First-principles data

Ca₄ScMg₅ (P4/mmm) / r²SCAN / field gradient Vzz (Sc) 1.75 ×10²¹ V/m² / field gradient's asymmetry (Sc) 0.00 / quadrupole coupling size (Sc) 9.32 MHz / highest NQR line (Sc) 2.00 MHz
Fr2(OH)Cl (P21/m) / r2SCAN+rVV10 / hole mass (along b) 2.2 m_e / hole mass (along c) 6.8 m_e
Ba₂Ag₁₂Sb₇ (P-3) / r²SCAN / volume 23.9 Å³ per atom
Pd₃S₈ (R-3) / r²SCAN / plasma frequency 3.60 eV / rms Fermi velocity 4.92 ×10⁵ m/s / resistivity times mean free path 19.4 ×10⁻¹⁶ Ω m² / lowest plasma frequency 3.58 eV / highest plasma frequency 3.61 eV / resistivity times mean free path along best axis 19.2 ×10⁻¹⁶ Ω m²
BaAlSi (P6₃/mmc) / r²SCAN / nearest neighbours (Al–Si) 2.48 Å / nearest neighbours (Ba–Al) 3.59 Å / nearest neighbours (Ba–Si) 3.59 Å
NbFe₄Ag (F-43m) / r²SCAN / site moments (Nb) -1.15 μB / site moments (Fe) 2.58 μB
CrSn₂F₁₁ (Iba2) / r2SCAN+U / electron density of states mass 3.0 m_e / effective density of conduction states at 300 K 1.3e+20 per cm³ / distance to the next conduction band of its spin 0.12 eV / distance to the conduction bottom of the other spin 0.96 eV / hole mass 27 m_e / hole density of states mass 11 m_e
Cu₂Au₅ (C2/c) / r²SCAN / field gradient Vzz (Cu) -0.47 ×10²¹ V/m² / field gradient's asymmetry (Cu) 0.14 / quadrupole coupling size (Cu) 2.51 MHz / highest NQR line (Cu) 1.26 MHz